Formula & Symmetry & Case & Functional & Remark & Result & measured \\
\hline
BiPdNiCs4P3 & Amm2 & - & r²SCAN & - & theoretical density 4.91 g/cm^3; energy above the convex hull of competing phases 39 meV/atom; cohesive energy of the solid 2.97 eV per atom & - \\
Nb2CoO6 & P4_2/mnm & - & r2SCAN+U & - & net spin moment 0.00 μ_B/atom & - \\
SrLa2MoO6 & P21/c & - & r2SCAN+U & - & shear modulus of elasticity 50 GPa; elastic modulus (E) 133 GPa & - \\
Al3Ni4Ge & Im-3m & - & r²SCAN & - & V/N 11.8 Å^3/atom & - \\
SrIn & Fdd2 & - & r²SCAN & - & V/N 34.4 Å^3/atom & - \\
IrZnSbS2 & Pca2_1 & - & r2SCAN+rVV10 & - & V/N 18.6 Å^3/atom & - \\
PtOsTaYSb2 & Pmn2_1 & - & r²SCAN & - & net spin moment 0.00 μ_B/atom & - \\
NiMg7O8 & P4/mmm & temperature: 300, grain: 20 & Boltzmann equation in r2SCAN+U & without scattering by spins & average lattice thermal conductivity at 300 K from the Boltzmann transport equation with r2SCAN+U 32.98 W/m-K; r2SCAN+U BTE phonon thermal conductivity κph in the direction of poorest heat conduction at 300 K 26.38 W/m-K; κL,max/κL,min at 300 K from the r²SCAN+U phonon BTE 1.38; average κ_lat (r2SCAN+U, 300 K, grain size 20 nm) 11.2 W/m-K & - \\
Cd5MgBa3As6 & I-4m2 & carriers: both & HSE06 with spin-orbit coupling where it matters, at 300 K & - & density of states effective mass for electrons mde with the HSE06 hybrid functional 0.48 m_e; valence-band DOS effective mass md* from HSE06 0.44 m_e & - \\
CrMoO6 & P21/c & - & r²SCAN & - & theoretical density 3.35 g/cm^3; energy above the convex hull of competing phases 61 meV/atom; cohesive energy of the solid 5.08 eV per atom & - \\
SnCu2Mg & Fm-3m & - & r²SCAN & - & theoretical density 7.06 g/cm^3; energy above the convex hull of competing phases 144 meV/atom; cohesive energy of the solid 3.20 eV per atom; total density of states (TDOS) at EF 0.23 per eV per atom & - \\
KBC5 & Pmm2 & - & HSE & - & V/N 12.7 Å^3/atom & - \\
ZnAgPdDy(110) slab & F-43m & - & GGA-PBEsol & - & E_surf 0.98 J m-2 & - \\
hexagonal WC & P-6m2 & - & r²SCAN & - & energy width of the hyperbolic regime 0.00 eV; C* (CIE L*C*h) 4; L* colour parameter 72; redness (a*) 0.00; CIELAB b* -4; lowest of the three principal plasma energies 3.09 eV & - \\
SiBCP & P3m1 & - & r²SCAN & - & theoretical bandgap energy 0.99 eV & - \\
ordered CdSe0.5S0.5 & Pna2_1 & - & r²SCAN & - & ΔHf -0.79 eV per atom & - \\
Cu2VTe2 & R-3m & - & r2SCAN+rVV10 & - & ΔHf -0.26 eV per atom & - \\
CaYTa2O3N3 & R3 & - & HSE & - & theoretical bandgap energy 3.14 eV & - \\
BiPdIr2Hf2ScSb2 & Imm2 & - & r²SCAN & - & shear modulus of elasticity 64 GPa; elastic modulus (E) 165 GPa & - \\
Zr4N3H & Pm-3m & - & isotropic Eliashberg theory in r2SCAN & - & superconducting Tc within the isotropic approximation to Eliashberg theory 11.2 K & - \\
SnB2F8 & P4/nnc & - & HSE06+D3 & - & ΔHf -2.83 eV per atom & - \\
Al2SrTe4(100) slab & I422 & - & r2SCAN+rVV10 & - & ionization potential 5.83 eV & - \\
Cu(111) slab & Fm-3m & - & r²SCAN & - & work function 4.87 eV & work function = 4.94 eV (fcc, single crystal, (111) face, photoemission) \\
ScSbO4 & Pnc2 & - & Boltzmann equation in r2SCAN & - & coherence fraction κC/(κP + κC) at 300 K from r2SCAN BTE calculations 1.69 %; max-to-min anisotropy ratio of the phonon thermal conductivity at 300 K from r²SCAN BTE calculations 1.12; lattice contribution to the thermal conductivity along the least conducting axis at 300 K, calculated by solving the BTE with the r²SCAN functional 16.99 W/m-K; average phonon broadening relative to mode frequency at 300 K from the BTE with the r2SCAN functional 0.95 %; direction-averaged lattice contribution to the thermal conductivity at 300 K from Boltzmann transport theory at the r2SCAN level 18.00 W/m-K & - \\
TiZr5Hf6Ba12O36 & C2/m & - & r²SCAN & - & shear modulus of elasticity 106 GPa; elastic modulus (E) 262 GPa & - \\
ZnBa2N2 & I4/mmm & temperature: 600, bands: hse06, carriers: holes, doping: 19 & AMSET without the carriers' screening of phonons (r2SCAN's bands fitted to HSE06's, without spin-orbit coupling) & - & S (AMSET, p = 10¹⁹ cm⁻³, T = 600 K) 510 μV K⁻¹; p-type PF_max (AMSET, 600 K) 11.3 μW/(cm K²); peak thermoelectric power factor (PF) for holes along the most favorable axis calculated with AMSET at 600 K 15.8 μW/(cm K²); thermoelectric power factor (PF) anisotropy ratio, best/worst axis, with hole doping optimized for the best axis (AMSET, T = 600 K) 6.3; peak p-type ZT at 600 K with an assumed lattice thermal conductivity 0.46 & - \\
CoGeTe & P2_1/c & - & Boltzmann transport at a constant relaxation time (r2SCAN's bands fitted to HSE06's, with spin-orbit coupling) & - & doping-optimized n-type power factor at 600 K for a 10 fs scattering time 66.4 μW/(cm K²); (S²σ)_max for electron doping along the highest-PF axis (CRTA, τ = 10 fs, T = 600 K) 136.4 μW/(cm K²); peak thermoelectric power factor (PF) for holes at 600 K with a constant relaxation time of 10 fs 43.6 μW/(cm K²); p-type PF_max (best axis, 600 K, τ = 10 fs) 68.8 μW/(cm K²); intrinsic (undoped) thermoelectric power at 600 K 221 μV K⁻¹; electron transport effective mass at 600 K and a carrier density of 10²¹ cm⁻³ 0.70 m_e & - \\
Ag2SrGeS4 & I-42m & - & r²SCAN & - & V/N 22.5 Å^3/atom & - \\
Ti2InB2 & P-6m2 & - & phonons alone in r2SCAN, at 300 K & - & electron mean free path λ at 300 K (r2SCAN) 15.1 nm & - \\
Ti4Ag9C3 & P-3m1 & - & r²SCAN & - & theoretical density 8.29 g/cm^3; energy above the convex hull of competing phases 35 meV/atom; cohesive energy of the solid 4.59 eV per atom; total density of states (TDOS) at EF 0.29 per eV per atom & - \\
TaO2 & Fm-3m & - & r²SCAN & - & maximum atomic magnetic moment μ_max 0.50 Bohr magnetons; saturation magnetization 0.38 T; absolute spin polarisation at the Fermi level 100 %; energy of the lowest non-ferromagnetic order relative to the ferromagnetic state 11 meV per magnetic atom & - \\
MgCu5O8 & I-4m2 & - & r2SCAN+U & - & K0 175 GPa & - \\